Simulation summary

PBEsol predicts that ZrSiC2 (P63mc) (remark: doubtful) has a static dielectric constant of 20.0.